Calculated properties

With r2SCAN+rVV10 with HSE06 band edges, we obtain for 1L PbI2 contacted by AuAl2(111) (remark: this method failed a lab check: a barrier's change between two contacts, against spectra) an n-type barrier height of -0.264 eV.
Calculations on a β-W(111)/rhombohedral Sb2TeSe2(0001) Schottky contact with r2SCAN+rVV10 with HSE06 band edges (remark: this method failed a lab check: a barrier's change between two metals on one substrate) yield an n-type barrier height of 0.08 eV and a p-type barrier height of 0.25 eV.
With r2SCAN+rVV10 with HSE06 band edges, we obtain for an orthorhombic PdGe(011)/rhombohedral CrGeTe3(0001) Schottky contact (remark: this method failed a lab check: a barrier's change between two metals on one substrate) an n-type barrier height of 0.16 eV and a p-type barrier height of 0.39 eV.
With r2SCAN+rVV10 with HSE06 band edges, we obtain for a tetragonal InBi(001)/rhombohedral Ge4As2Te7(0001) Schottky contact (remark: this method failed a lab check: a barrier's change between two metals on one substrate) an n-type barrier height of 0.24 eV.
With r2SCAN+rVV10 with HSE06 band edges, we obtain for P4/mmm BaNb7O9(001) on R3m GeTe(11-20) (remark: this method failed a lab check: a barrier's change between two metals on one substrate) an n-type barrier height of 0.27 eV and a p-type barrier height of 0.33 eV.
Calculations on a cubic Sc3InN(111)/rhombohedral Ge4As2Te7(0001) Schottky contact with r2SCAN+rVV10 with HSE06 band edges (remark: this method failed a lab check: a barrier's change between two metals on one substrate) yield an n-type barrier height of -0.06 eV.
With r2SCAN+rVV10 with HSE06 band edges, we obtain for Pm-3m ZrIr3(100) on Fm-3m PbS(100) (remark: this method failed a lab check: a barrier's change between two metals on one substrate) an n-type barrier height of 0.11 eV.
With r2SCAN with HSE06 band edges, we obtain for Hf2Ni on top of Ga2AsSb(001) (remark: this method failed its lab check) an n-type barrier height of 0.03 eV and a p-type barrier height of 0.39 eV.
Calculations on a cubic LaSe(100)/monoclinic Bi2Se3O10(110) Schottky contact with r2SCAN+rVV10 with HSE06 band edges (remark: this method failed a lab check: a barrier's change between two metals on one substrate) yield an n-type barrier height of 0.33 eV.
With r2SCAN+rVV10 with HSE06 band edges, we obtain for 1L BiOCl contacted by ZrTe2 (remark: this method failed a lab check: a barrier's change between two contacts, against spectra) an n-type barrier height of 0.249 eV.
With r2SCAN+rVV10 with HSE06 band edges, we obtain for a β-MoTe2(001)/rhombohedral CuRhO2(10-14) Schottky contact (remark: this method failed a lab check: a barrier's change between two metals on one substrate) an n-type barrier height of 1.16 eV and a p-type barrier height of 1.11 eV.
Calculations on P63/mmc Zr(0001) on Pbca ZnAs(001) with r2SCAN+rVV10 with HSE06 band edges (remark: this method failed a lab check: a barrier's change between two metals on one substrate) yield an n-type barrier height of 0.63 eV and a p-type barrier height of 0.28 eV.
Calculations on Sn(100) bonded to zinc blende-type BN(110) with r2SCAN+rVV10 with HSE06 band edges yield an n-type barrier height of 2.69 eV.
With r2SCAN with HSE06 band edges, we obtain for Fe3Si on top of CdS(000-1) (remark: this method failed a lab check: a barrier's change between two contacts on one III–V crystal; this method failed a lab check: a barrier's change between two nitrides or other such compounds on Si or Ge) an n-type barrier height of 0.16 eV.
Calculations on a β-Ta2N(11-2-1)/tetragonal CdSnAs2(110) Schottky contact with r2SCAN+rVV10 with HSE06 band edges (remark: this method failed a lab check: a barrier's change between two metals on one substrate) yield an n-type barrier height of -0.41 eV and a p-type barrier height of 0.59 eV.
Calculations on a-Ti0.7Ta0.3O2.15 in contact with 4H-SiC with r2SCAN with hybrid band edges (remark: a learned potential made the glass; this method failed a lab check: barrier for electrons) yield a band offset CBM(Ti0.7Ta0.3O2.15) − CBM(4H-SiC) of -0.173 eV.
With r2SCAN+rVV10 with HSE06 band edges, we obtain for a cubic YP(100)/sillenite Bi12GeO20(110) Schottky contact (remark: this method failed a lab check: a barrier's change between two metals on one substrate) an n-type barrier height of 0.71 eV.
Calculations on ZrGe on InAlAs2(001) with r2SCAN with HSE06 band edges (remark: this method failed its lab check) yield an n-type barrier height of 0.47 eV and a p-type barrier height of 0.89 eV.
Calculations on a Chevrel-phase Mo3Te4(01-12)/monoclinic BiSe2(100) Schottky contact with r2SCAN+rVV10 with HSE06 band edges (remark: this method failed a lab check: a barrier's change between two metals on one substrate) yield an n-type barrier height of 0.04 eV and a p-type barrier height of 0.66 eV.
With r2SCAN+rVV10 with HSE06 band edges, we obtain for 1L Bi2Se3 contacted by Td-WTe2 (remark: this method failed a lab check: a barrier's change between two contacts, against spectra) an n-type barrier height of -0.58 eV and a p-type barrier height of 1.351 eV.
With r2SCAN+rVV10 with HSE06 band edges, we obtain for 1L BiOCl contacted by Al(111) (remark: this method failed a lab check: a barrier's change between two contacts, against spectra) an n-type barrier height of -0.372 eV and a p-type barrier height of 3.793 eV.
Calculations on 1L Bi2Te3 contacted by NbN(100) with r2SCAN+rVV10 with HSE06 band edges (remark: this method failed a lab check: a barrier's change between two contacts, against spectra) yield an n-type barrier height of -1.121 eV and a p-type barrier height of 1.559 eV.
Calculations on a tetragonal NbAs(001)/cubic Sc2O3(100) Schottky contact with r2SCAN+rVV10 with HSE06 band edges (remark: this method failed a lab check: a barrier's change between two metals on one substrate) yield an n-type barrier height of 3.55 eV and a p-type barrier height of 2.13 eV.
Calculations on a-AlO0.33N0.78 in contact with 4H-SiC with r2SCAN with hybrid band edges (remark: a learned potential made the glass; this method failed a lab check: barrier for electrons) yield a band offset CBM(Al1O0.33N0.78) − CBM(4H-SiC) of 0.437 eV.